CsHgN (C2/m); r²SCAN+rVV10; quadrupole coupling size (N) 3.31 MHz; highest NQR line (N) 3.31 MHz
triclinic Fe7Ti5O18 (No. 1); r²SCAN+U; other spins edge below the valence band top 1.09 eV; other spins edge above the conduction band bottom 0.54 eV
tetragonal LiMgZnF6 (No. 102); r2SCAN meta-GGA; volume 10.7 Å³ per atom
orthorhombic CaBiVO5 (No. 61); r2SCAN meta-GGA; electron mass (along c) 4.7 m_e; electron mass (along a) 5.6 m_e